Simulation summary

r²SCAN run on TiWN2 (P3m1), (11-20) surface, 7.6 Å film finished: WF = 3.67 eV
SOGGA run on Pd5Ge (C2/m), (1 1 0) face, 13.3 Å film finished: electronic density of states near the Fermi level (within about 0.2 eV) = 0.718 states/eV per atom
HSE06 run on ZrIr3B4 (P6_3/m) finished: electronic density of states near the Fermi level (within about 0.4 eV) = 0.208 states/eV per atom
PBEsol+D3(BJ) run on ordered In0.8Ga0.2As0.6Sb0.4 (Cm), (0 1 0) face, 8.7 Å film finished: conduction band minimum below the vacuum level = 3.77 eV
r²SCAN+SOC run on La3W2N6 (I4/mmm), (1 0 1) face, 11.7 Å film finished: electronic density of states near the Fermi level (within about 0.2 eV) = 0.249 states/eV per atom
r²SCAN run on Y2Sc4Sn3O2 (I4/mmm), Ge_Sn defect (8-fold site), 1 in 9 finished: a-axis length = 4.374 Å, c-axis lattice parameter = 23.94 Å, mean distance between the dopant and its 8 nearest neighbours = 2.854 Å, lattice volume change on a per-atom basis = -1.419 %
PBEsol run on CaRhBi (Pnma), (1 0 0) face, 14.6 Å film finished: electronic density of states near the Fermi level (within about 0.2 eV) = 0.557 states/eV per atom
HSE06 run on Pt2AuAg3 (P-3m1), Cd_Ag defect, 1 in 18 finished: electronic density of states near the Fermi level (within about 0.4 eV) = 0.317 states/eV per atom
HSE06 run on ordered CuGaSe1.5Te0.5 (C2), Hg_Ga defect, 25% Hg finished: calculated max. energy gap near E_F = 0.940 eV, calculated occupied-unoccupied gap = 0.000 eV
PET-OMat-S (machine-learned potential) run on Hf2MnRh (P4/mmm), neutral Mn-on-Rh antisite, 32-atom cell, from the pure elements finished: defect formation energy = 1.72 eV
DD-RSH-CAM run on SrAlVO5 (C2/c), neutral O vacancy (3-fold site), 32-atom cell finished: calculated max. energy gap near E_F = 5.900 eV, calculated occupied-unoccupied gap = 5.900 eV, M_tot per cell = 2 μ_B, largest atomic spin magnetic moment = 0.811 μ_B
r²SCAN run on MnRu2As (Fm-3m), (1 1 0) face, 4.2 Å film (remark: doubtful) finished: net spin moment = 0.74 μB/atom
HSE06 run on ordered TiNiGe0.5Si0.5 (Pmc2_1), (1 1 0) face, 9.7 Å film finished: WF = 5.15 eV
r²SCAN run on Nb2GaC (niobium gallium carbide) (R-3m), V_Nb^{0} defect, 28-atom cell, from the pure elements finished: defect formation energy = 2.68 eV
SevenNet-l3i5 (machine-learned potential) run on NaLiBa2Nb4O12 (I4/mmm) finished: incompressibility = 117 GPa
PBEsol run on La3AuAl3Si2 (P-62m) finished: electronic density of states near the Fermi level (within about 0.2 eV) = 0.474 states/eV per atom, Hill-averaged shear modulus G_H = 34.76 GPa, Young's modulus (Voigt–Reuss–Hill average) = 91.13 GPa, elastic stiffness c11 = 99.71 GPa, elastic stiffness c12 = 70.89 GPa, elastic stiffness c13 = 58.10 GPa